Simulation summary

Formula, Space group, Case, Theory, Formation energy per atom [eV per atom]
SrSc7Hf16N16, Fmmm, -, r²SCAN, -1.5
Eu2CuH6, I4/mmm, -, r²SCAN, -0.5
Y3Rh2Si3, Cmcm, -, r²SCAN, -1.1
MgAuGa, P-62m, -, r2SCAN+rVV10, -0.4
UHf4C5, R-3m, -, r2SCAN+rVV10, -0.9
epsilon-Hf3N2, -, -, r²SCAN, -1.6
HfTiC, C2/m, -, r²SCAN, -0.7
Pb3Fe10SnO20, C2/m, -, r2SCAN+U, -1.6
TaVC, P2/m, -, r²SCAN, -0.6
SrCdO2, R-3m, -, r2SCAN+rVV10, -2.2
Cu2AlSe3, Cc, -, r2SCAN+rVV10, -0.6
Tl8ZrTi7W8O40F8, Cm, -, r2SCANh, -2.6
cubic spinel zinc gallate, -, -, r²SCAN, -2.0
Ti4SiC3 MAX phase, -, spin polarisation off, r²SCAN, -0.9
Li12Cd6In, R-3, -, r²SCAN, -0.2
Ti2Cr2C3, C2/m, -, r²SCAN, -0.5
SrHf(BO3)2, R-3, -, r²SCAN, -3.2
Lu2CSe, P6_3/mmc, -, r²SCAN, -1.4
Sc2InC, P63/mmc, -, r²SCAN, -0.7
VW23Rh48, Pm, -, r²SCAN, -0.3
In5Bi3, I4/mcm, -, r2SCAN+rVV10, 0.0
RbYTe2, R-3m, -, r2SCAN+rVV10, -1.7
SmSF, P4/nmm, -, r²SCAN, -3.4
CaBe2Ge2-type SrPd2Sb2, -, -, r²SCAN, -0.8